Calculated properties

Calculations on interstitial H in the GeO₂/Ge(111) interface region (1.5 Å inside a-GeO₂ from interface 1, O coordination number 1 (q = +1) and 1 (q = -1)) with HSE06 (remark: one site in one model; the H stays a proton, with its electrons on the stack's own atoms; this method missed its lab check) yield a Fermi energy relative to the Ge VBM at which charge states +1 and 0 are equally stable of 0.54 eV, an energy from the +1/0 defect level up to the conduction band minimum of germanium of 0.12 eV, an E_t − E_v (+1/0), a-GeO₂ of 3.88 eV, a (+1/0) charge transition level below the CBM of amorphous GeO₂ of 1.30 eV, a Fermi energy relative to the Ge VBM at which charge states 0 and -1 are equally stable of 0.61 eV and an energy from the 0/-1 defect level up to the conduction band minimum of germanium of 0.05 eV.